compound, space group, functional, volume [Å³/atom]
Mn8Si, No. 139, GGA-PBEsol, 10.5